DFT results

compound	theory	remark	result
Al-enriched APB on (1 1 1) with fault vector 1/2[1 $\bar{1}$ 1] in CsCl-type RuAl	RPBE	not checked against measurements	specific energy of the antiphase boundary, referenced to an elemental aluminum reservoir -0.092 J/m^2
the antiphase boundary on (3 1 0) with displacement vector 1/2[1 -1 1] in CsCl-type ScAl	DFT (r2SCAN)	not checked against measurements	antiphase boundary (APB) energy 0.708 J/m^2
antiphase boundary on (0 1 1) with displacement vector 1/2[1 0 0] in fluorite AuAl2	DFT (PBEsol)	not checked against measurements	antiphase boundary (APB) energy 0.603 J/m^2
a fault with a vector of about [0 -0.15 0.33], which began as the W-rich antiphase boundary on (0 0 1) with displacement vector 1/3[0 0 1] in C11b WSi2	RPBE	not checked against measurements; it slid to another displacement vector as it relaxed	specific energy of the antiphase boundary, referenced to an elemental silicon reservoir 2.093 J/m^2